Calculated properties

When anatase TiO2 with 2 In for Ti and 1 O vacancy in 16 formula units (lowest arrangement found, stress-free, space group Pm, the ideal anatase cell's axes a ≤ b, single domain at 0 K and fixed strain) is calculated with LDA (remark: the same calculation in r2SCAN+rVV10 missed its lab check), the average static dielectric constant is 38.2, the static dielectric constant ε0 in the a direction is 53.5, the b-axis static dielectric constant is 38.3 and the static εr along c is 22.7.
When the elementary step CHCH2CH2C* + * → CCH2CH2C* + H* on Ir(211) is calculated with harmonic transition-state theory on r2SCAN+rVV10//rev-vdW-DF2 (remark: the same calculation in rev-vdW-DF2 missed its lab check on barriers), the log10 of the forward rate constant in s⁻¹ at 200 °C is 11.5, the log10 of the forward rate constant in s⁻¹ at 300 °C is 11.8, the log10 of the forward rate constant in s⁻¹ at 400 °C is 12.0 and the 300 °C reverse rate constant per site at unit coverages, log10(k/s⁻¹) is 5.2.